We ran B2GP-PLYP-D3(BJ)//ωB97X-D3(BJ) on gaseous FeBr2(CO)2 (name: dibromodicarbonyliron) (remark: not checked against measurements; a ground state's spin is unsure) and found that its adiabatic ionisation energy is 8.78 eV.

We ran ωB97M-V//ωB97X-D3(BJ) on gaseous SnF3(py) (name: trifluoro(pyridine)tin) (remark: not checked against measurements) and found that its adiabatic ionisation energy is 7.03 eV.

We ran r2SCAN-D4//ωB97X-D3(BJ) on gaseous AsCl2(OEt) (name: dichloro(ethoxy)arsine) (remark: not checked against measurements; the ion is at best metastable) and found that its adiabatic ionisation energy is 9.61 eV.

When gaseous Rh(OH)2 (name: dihydroxorhodium) is calculated with PBE0-D3(BJ)//ωB97X-D3(BJ) (remark: not checked against measurements; a ground state's spin is unsure), the adiabatic ionisation energy is 9.16 eV.

When gaseous CH2I (name: iodomethyl radical) is calculated with PBE0-D3(BJ)//ωB97X-D3(BJ), the adiabatic ionisation energy is 8.47 eV.

We ran ωB97M-V//ωB97X-D3(BJ) on gaseous Ru(CO)3(CNMe) (name: tricarbonyl(methyl isocyanide)ruthenium) (remark: not checked against measurements; far from the other functionals) and found that its adiabatic ionisation energy is 6.34 eV.

When gaseous Co(C2Me2)(NO) (name: (2-butyne)(nitrosyl)cobalt) is calculated with ωB97M-V//ωB97X-D3(BJ) (remark: not checked against measurements; spin-contaminated; a ground state's spin is unsure), the adiabatic ionisation energy is 6.74 eV.

When gaseous SF (name: sulfur monofluoride) is calculated with PBE0-D3(BJ)//ωB97X-D3(BJ), the adiabatic ionisation energy is 10.09 eV.

We ran ωB97M-V//ωB97X-D3(BJ) on gaseous C3H13O4Si4 (SMILES C[SiH]1O[SiH]O[SiH](C)O[SiH](C)O1) (remark: not checked against measurements) and found that its adiabatic ionization potential with rearrangement of the cation is 5.40 eV.

We ran CCSD(T)//ωB97X-D3(BJ) on gaseous BClI2 (name: chlorodiiodoborane) (remark: not checked against measurements) and found that its adiabatic ionization potential with rearrangement of the cation is 9.41 eV, its VEA is 0.60 eV, its adiabatic electron affinity is 1.10 eV and its anion vertical electron detachment energy (VEDE) is 1.91 eV.

When gaseous BiMe (name: methylbismuth) is calculated with PBE0-D3(BJ)//ωB97X-D3(BJ), the adiabatic ionisation energy is 7.49 eV.

When gaseous FeI2(CO) (name: carbonyldiiodoiron) is calculated with ωB97M-V//ωB97X-D3(BJ) (remark: not checked against measurements; spin-contaminated), the adiabatic ionization potential with rearrangement of the cation is 8.96 eV.

We ran r2SCAN-D4//ωB97X-D3(BJ) on gaseous PH2Br (name: bromophosphine) (remark: not checked against measurements) and found that its adiabatic ionisation energy is 9.33 eV, its adiabatic electron affinity is 1.10 eV and its anion vertical electron detachment energy (VEDE) is 2.50 eV.

When gaseous BCl(NMe2)2 (name: chlorobis(dimethylamino)borane) is calculated with ωB97M-V//ωB97X-D3(BJ) (remark: not checked against measurements), the adiabatic ionisation energy is 7.97 eV.

When gaseous Ge(SiCl3)Cl2 (name: dichloro(trichlorosilyl)germanium) is calculated with ωB97M-V//ωB97X-D3(BJ) (remark: not checked against measurements), the adiabatic ionisation energy is 7.73 eV.

When gaseous GaCl(OSiH3) (name: chloro(siloxo)gallium) is calculated with ωB97M-V//ωB97X-D3(BJ) (remark: not checked against measurements), the adiabatic ionisation energy is 7.83 eV.

We ran r2SCAN-D4//ωB97X-D3(BJ) on gaseous AlEt (name: ethylaluminium) and found that its adiabatic ionisation energy is 7.26 eV.

When gaseous ZnMe(OMe2) (name: (dimethyl ether)(methyl)zinc) is calculated with ωB97M-V//ωB97X-D3(BJ) (remark: not checked against measurements), the adiabatic ionisation energy is 5.15 eV.

We ran CCSD(T)//ωB97X-D3(BJ) on gaseous HI (name: hydrogen iodide) (remark: not checked against measurements) and found that its adiabatic ionisation energy is 10.21 eV and its adiabatic electron affinity (AEA) with the anion as a loose complex of fragments is 0.13 eV.

When gaseous Si(O)HMe (name: hydrido(methyl)oxosilicon) is calculated with ωB97M-V//ωB97X-D3(BJ) (remark: not checked against measurements; the ion is at best metastable), the adiabatic ionisation energy is 9.87 eV.

We ran CCSD(T)//ωB97X-D3(BJ) on gaseous AlF3(CO) (name: carbonyltrifluoroaluminium) (remark: not checked against measurements; DFT may falsely share the charge between the ion's pieces) and found that its adiabatic ionization energy (AIE) with the cation as a loose complex of fragments is 12.96 eV.

When gaseous RuO3 (name: ruthenium trioxide) is calculated with ωB97M-V//ωB97X-D3(BJ) (remark: not checked against measurements; the double hybrid and the other functionals disagree), the adiabatic ionisation energy is 11.12 eV.

When gaseous Nb(NtBu)H2 (name: (tert-butylimido)dihydridoniobium) is calculated with CCSD(T)//ωB97X-D3(BJ) (remark: not checked against measurements; a ground state's spin is unsure), the adiabatic ionization potential with rearrangement of the cation is 7.20 eV.

We ran ωB97M-V//ωB97X-D3(BJ) on gaseous C7H7O (SMILES [CH2]Oc1ccccc1) (remark: not checked against measurements) and found that its adiabatic ionisation energy is 6.86 eV.